Calculated properties

Task: estimate the r²SCAN result for magnesium-site antimony (Sb$_{\mathrm{Mg}}$) in rock-salt magnesium oxide (q = +1).
Answer: Sb displacement from the ideal lattice site 0.00 angstrom

Q: What does r²SCAN give for arsenic-site antimony (Sb$_{\mathrm{As}}$) in zinc-blende indium arsenide (F$\bar{4}$3m) (electrically neutral)?
A: The Sb displacement from the ideal lattice site is 0.00 angstrom.

Q: What does r²SCAN give for Sb on Zn's site in ZnInGaO4 (R3m) (ordered model, charge +3)?
A: The Sb displacement from the ideal lattice site is 0.09 angstrom.

Task: estimate the r²SCAN result for Sb on P's site in zinc-blende GaP (F-43m) (neutral).
Answer: Sb displacement from the ideal lattice site 0.00 angstrom

Task: estimate the r²SCAN result for beryllium-site antimony (Sb$_{\mathrm{Be}}$) in bromellite (beryllium oxide) (q = +1).
Answer: Sb displacement from the ideal lattice site 0.03 angstrom

Q: What does r²SCAN give for antimony on a lattice site (Sb$_{\mathrm{Ge}}$) in α-germanium (q = +1)?
A: The Sb displacement from the ideal lattice site is 0.01 angstrom.

Task: estimate the r²SCAN result for Sb on Al's site in zinc-blende AlP (F-43m) (neutral).
Answer: Sb displacement from the ideal lattice site 0.00 angstrom

Q: What does r²SCAN give for Sb on Ga's site in wurtzite GaN (P63mc) (charge +2)?
A: The Sb displacement from the ideal lattice site is 0.02 angstrom.